Compound, Case, Method, Remark, E(interstitial in Si interior) − E(main interface site) [eV], Interfacial interstitial energy relative to the main interface site [eV]
Ni_i at the SiO2/Si(001) interface (graded interface model), 1.69×10¹⁴ per cm², HSE06 hybrid DFT, energies inside the insulator are largely the cost of charging the slab; an idealized interface; this method failed its lab check, 0.18, 0.00